Computed values

Formula & Space group & Method & Remark & Energy of mixing from PdF3 and PtF3 in the P321 structure [meV/atom] \\
\hline
trigonal palladium platinum fluoride Pd2PtF9 & P321 & optB86b-vdW & doubtful: it includes the strain energy of another functional's geometry & -1.375 \\